Simulation summary

antiferrodistortive O3SrTi, Ru_Ti defect, charge 0, spin 1, about C1 symmetry, nucleus: Ru with 6 O at 1.90 to 2.01 Å, part of the defect and with the most spin / HSE06 (remark: some of the distortion may be the host's own) / atomic spin population (Voronoi partitioning): 1.452 electrons / integrated s spin density inside the atomic PAW sphere: 0.006 electrons / atomic p spin population ρp (PAW sphere): 0.004 electrons / Nd↑ − Nd↓ in the atom's PAW sphere: 1.428 electrons
Ga3AlP4 (P-43m), Ir on Al's site, an ordered alloy / r²SCAN / r_min(Ir–P), charge state q = +2: 2.28 Å / distance of the Ir atom from the lattice site, charge +2: 0.02 Å / r_min(Ir–P), charge state q = +1: 2.29 Å / distance of the Ir atom from the lattice site, charge +1: 0.08 Å
CNb (Fm-3m, no. 225), Bi diffusion by exchange with a vacancy, substitutional on the C site, paired with V_C / RPBE on r2SCAN geometries (remark: not checked against measurements; the ideal crystal is unstable in this method) / binding energy of the solute–vacancy pair (positive values mean binding): 0.00 eV
reaction AlH(CH3)2* → AlH(CH3)* + CH3* on Al/Rh-terminated RhAl(110) precovered with 3.0 CH2CHCH2 per nm², surface cell area 1.01 nm² / r2SCAN+rVV10//rev-vdW-DF2 (remark: the same calculation in rev-vdW-DF2 missed its lab check on clean surfaces' barriers; the saddle has no imaginary mode on a rigid slab) / activation energy (Ea) relative to the adsorbed reactant state: 0.97 eV / transition-state energy relative to the separately adsorbed products: 0.86 eV / transition-state energy relative to the gas-phase reactant: -1.79 eV
cubic InP (F-43m, no. 216), H_i defect, charge 0, spin 1/2, about C3v symmetry, nucleus: In with 3 P at 2.58 Å, with the most spin / DD-PBE0 on HSE06 geometries (remark: this charge is never the stable one; the isotropic part lacks core polarization) / ¹¹⁵In isotropic hyperfine constant: 3393 MHz / b(¹¹⁵In) (A∥ = a + 2b): 102 MHz
glassy In2O3, In atom (bonded to 5 O; 3.55 Å from the defect) at interstitial H (charge -1; as H on metal; nearest metals In at 1.9 Å, In at 2.8 Å, In at 2.8 Å, In at 3.1 Å and In at 3.5 Å) / r²SCAN (remark: not checked against measurements; a learned potential made the glass; usually not the lowest form at this charge; without the cell's charged background, about 0.2 eV higher per unit of positive charge; with the core hole its sign may differ) / In 1s XPS binding energy shift (initial-state approximation) referenced to the mean of all In sites in the defect-free film: 0.12 eV / initial-state In 1s core-level shift (CLS) from the same atom's binding energy in the pristine structure: 0.00 eV
clean RuO2(110) surface, ordered monolayer of C6H6O (R-OH → RO* + H*, R = phenyl, H* on a surface anion), 3.4 molecules/nm², 2 per cell / rev-vdW-DF2 (remark: this kind of calculation missed its lab check; r2SCAN+rVV10's magnetism here may be an artefact; without spin, though the layer may be magnetic) / height of the monolayer's topmost atom above that of the uncoated surface, excluding hydrogen atoms: 3.6 Å
α-quartz SiO2 (P3221), B on Si's site next to interstitial Li, charge -1, spin 1/2, about C1 symmetry, nucleus: O with 2 Si at 1.60 to 1.66 Å, 1.66 Å from the atom with the most spin / PBEsol on HSE06 geometries (remark: this charge is never the stable one) / ¹⁷O Fermi contact term: -20.7 MHz / anisotropic ¹⁷O hyperfine coupling constant b (A∥ = a + 2b): -1.94 MHz / ¹⁷O NQCC: -5.23 MHz / atomic spin population (Voronoi partitioning): 0.017 electrons
zinc-blende GaAs (F-43m), B on As's site, charge -2 / PBEsol (partly with r2SCAN force constants) + T-matrix (remark: not checked against measurements; the defect's scattering is probably a little low; a charged defect's resonance can depend on the cell's size) / lowest frequency of resonant phonon scattering, identified from phase shifts, sharp or broad: 3.3 THz
ordered Ga0.125Al0.875N (Cm, no. 8), Ag_Al defect, chemically ordered alloy, 2a site, 4 N neighbors, mean bond length 1.90 Å, elemental reservoirs / rev-vdW-DF2 with HSE06 band edges (remark: not converged with the cell's size; not checked against measurements) / formation energy (EF = Eg/2): 7.26 eV / equilibrium charge state for a mid-gap Fermi level: -1 e
conversion of [CrO2(OH)2] to [CrO3(C2H4O2)] in water with uptake of C2H4O2 and release of H2O, ligand, in any protonation state: acetate / DLPNO-CCSD(T)/CBS//B3LYP-D4 plus ωB97M-V/SMD solvation with no outer waters (remark: not checked against measurements, and ωB97M-V/SMD's mean absolute error on binding constants is 9.3 log units; a large T1 diagnostic) / log10 equilibrium constant (25 °C): 0.1
amorphous phase of In-Ga-Zn-O with 3:2:1 cation stoichiometry, O atom (bonded to 2 In, 1 Ga and 1 Zn at 1.87 to 2.20 Å), quenched, defect-free, sample ID 8 / r2SCAN with semicore states (remark: such values missed their lab check; a learned potential made the glass) / ¹⁷O quadrupole coupling C_Q (eQV_zz/h): -2.77 MHz
amorphous oxide of In and Zn in the atomic ratio 2:1, In atom (bonded to 6 O at 2.09 to 2.26 Å), quenched, defect-free, sample ID 6 / LAK on r2SCAN geometries (remark: such values missed their lab check, which had only other elements; a learned potential made the glass) / ¹¹⁵In quadrupolar coupling constant C_Q: 188 MHz
fluorinated monoclinic HfO2(001), with 7.6 bridging F per nm², N atom (bonded to 2 C, and to Hf of the surface) of intact adsorbed pyridine, coverage 0.95 per nm² / HSE06 ΔSCF on r2SCAN+rVV10 geometries (remark: its lab check passed, but had no case like this; one of several forms of this termination; the surface is metastable, as it has a lower form) / binding energy Eb of the nitrogen 1s level with respect to the vacuum level of the surface without adsorbates (calibrated to one measured line): 405.67 eV
monoclinic Ga2O3, Vac_Ga–Ca_Ga, on Ga bonded to 4 O at 1.84 Å on average and Ga bonded to 4 O at 1.84 Å on average, magnetization 3 μB per cell at charge +3 and 4 μB per cell at charge +2 / DD-r2SCAN (remark: it has rearranged away from the named sites; the same atoms are lower as another defect; the spin is unsure; one charge is never the lowest (negative U); one vibration describes it poorly; the host also self-traps holes; such barriers missed their lab check, and real ones can be far lower) / Eb,p (classical, CC diagram, q = +2 before capture): 0.40 eV
2×1-reconstructed Si(100) surface with each dimer atom capped by a single hydrogen atom, reaction Si-H* + InCl3 → Si-InCl2* + HCl (ligand exchange on a hydrogen-ended surface), 1.18 nm² supercell / HSE06-D3(BJ)//r2SCAN+rVV10 (remark: not checked against measurements; a higher saddle may lie on the way; other bonds change too) / activation energy from the adsorbed state: 1.09 eV / transition-state energy relative to the separated reactants: 0.19 eV / back-reaction barrier from the surface-bound products: 0.84 eV / maximum rise in energy from any state to a later one on the full reaction and desorption profile: 1.09 eV